{"formula": "MgZnO2", "sg": "Pmc21", "case": "interstitial Pd, an ordered alloy", "xc": "G0W0@r²SCAN + r²SCAN relaxation energies", "remark": "a lower state may be missing; less sure for a partly filled d or f shell; the host's gap may be too narrow; not converged with the cell's size; not checked against measurements", "ε(+1/0) − E_v [eV]": 2.47}